Computed values

| Formula | System | Functional | Remark | Log10 of the net rate per site in s⁻¹, ignoring competing reactions (250 °C) | Log10 of the net rate per site in s⁻¹, ignoring competing reactions (400 °C) | Log10 of the net rate per site in s⁻¹, ignoring competing reactions (550 °C) |
|---|---|---|---|---|---|---|
| amorphous SiO2 with 4.1 OH per nm² | reaction O-[C3H9Si]* + MoCl5 → O-MoCl4* + [C3H9Si]Cl at a full inhibitor layer of (dimethylamino)trimethylsilane (bound by SiMe3(NMe2) + H* → SiC3H9* + C2H7N; 2.8 per nm²), 1.45 nm² cell, gas at 10 Pa | transition-state theory on HSE06-D3(BJ)//r²SCAN+rVV10 | not checked against measurements; one patch of a glass that a learned potential made; the slab has a lower form; with estimated vibrations | -11.1 | -8.7 | -7.2 |